DFT results

At the DFT-r2SCAN level, Hf3CN2 in Immm shows a σ_abs/V for a small spherical nanoparticle in water at λ = 400–700 nm of 47 μm²/μm³ and a σ_abs/V for a small spherical nanoparticle in water at λ = 700–1350 nm of 2.0 μm²/μm³.
At the r2SCAN+rVV10 level, FeSe2V in #115 shows a σ_abs/V for a small spherical nanoparticle in water at λ = 400–700 nm of 9.8 μm²/μm³ and a σ_abs/V for a small spherical nanoparticle in water at λ = 700–1350 nm of 4.0 μm²/μm³.
At the DFT-r2SCAN level, HfSi2Ta2Zr in #107 shows a σ_abs/V for a small spherical nanoparticle in water at λ = 400–700 nm of 14 μm²/μm³ and a σ_abs/V for a small spherical nanoparticle in water at λ = 700–1350 nm of 4.8 μm²/μm³.
According to DFT-r2SCAN, In6KZn in #123 has a σ_abs/V for a small spherical nanoparticle in water at λ = 400–700 nm of 13 μm²/μm³ and a σ_abs/V for a small spherical nanoparticle in water at λ = 700–1350 nm of 3.1 μm²/μm³.
According to DFT-r2SCAN, AuGa3Sc4 in #123 has a σ_abs/V for a small spherical nanoparticle in water at λ = 400–700 nm of 16 μm²/μm³ and a σ_abs/V for a small spherical nanoparticle in water at λ = 700–1350 nm of 4.3 μm²/μm³.
According to DFT-r2SCAN, P2Ti5 in #15 has a σ_abs/V for a small spherical nanoparticle in water at λ = 400–700 nm of 16 μm²/μm³ and a σ_abs/V for a small spherical nanoparticle in water at λ = 700–1350 nm of 4.5 μm²/μm³.
According to DFT-r2SCAN, Ag6SnSr2 in #164 has a σ_abs/V for a small spherical nanoparticle in water at λ = 400–700 nm of 26 μm²/μm³ and a σ_abs/V for a small spherical nanoparticle in water at λ = 700–1350 nm of 4.4 μm²/μm³.
According to DFT-r2SCAN, IrPd2Pt9 in #123 has a σ_abs/V for a small spherical nanoparticle in water at λ = 400–700 nm of 10 μm²/μm³ and a σ_abs/V for a small spherical nanoparticle in water at λ = 700–1350 nm of 1.8 μm²/μm³.
According to DFT-r2SCAN, FeNbNiRh in #47 has a σ_abs/V for a small spherical nanoparticle in water at λ = 400–700 nm of 7.2 μm²/μm³ and a σ_abs/V for a small spherical nanoparticle in water at λ = 700–1350 nm of 2.4 μm²/μm³.
According to DFT-r2SCAN, NiPtCuAl in F-43m has a σ_abs/V for a small spherical nanoparticle in water at λ = 400–700 nm of 22 μm²/μm³ and a σ_abs/V for a small spherical nanoparticle in water at λ = 700–1350 nm of 6.0 μm²/μm³.
At the DFT-r2SCAN level, Al10Rh2Sr in #63 shows a σ_abs/V for a small spherical nanoparticle in water at λ = 400–700 nm of 10 μm²/μm³ and a σ_abs/V for a small spherical nanoparticle in water at λ = 700–1350 nm of 3.2 μm²/μm³.
At the DFT-r2SCAN level, HfRh2Ti in #63 shows a σ_abs/V for a small spherical nanoparticle in water at λ = 400–700 nm of 14 μm²/μm³ and a σ_abs/V for a small spherical nanoparticle in water at λ = 700–1350 nm of 5.5 μm²/μm³.
At the DFT-r2SCAN level, AlAu6Zn5 in #12 shows a σ_abs/V for a small spherical nanoparticle in water at λ = 400–700 nm of 12 μm²/μm³ and a σ_abs/V for a small spherical nanoparticle in water at λ = 700–1350 nm of 2.8 μm²/μm³.
At the DFT-r2SCAN level, PdPt7Si2 in #139 shows a σ_abs/V for a small spherical nanoparticle in water at λ = 400–700 nm of 16 μm²/μm³ and a σ_abs/V for a small spherical nanoparticle in water at λ = 700–1350 nm of 4.3 μm²/μm³.
According to DFT-r2SCAN, CaCuGe in #62 has a σ_abs/V for a small spherical nanoparticle in water at λ = 400–700 nm of 13 μm²/μm³ and a σ_abs/V for a small spherical nanoparticle in water at λ = 700–1350 nm of 7.8 μm²/μm³.
According to r2SCAN+rVV10, AuLaSb2 in #139 has a σ_abs/V for a small spherical nanoparticle in water at λ = 400–700 nm of 11 μm²/μm³ and a σ_abs/V for a small spherical nanoparticle in water at λ = 700–1350 nm of 5.2 μm²/μm³.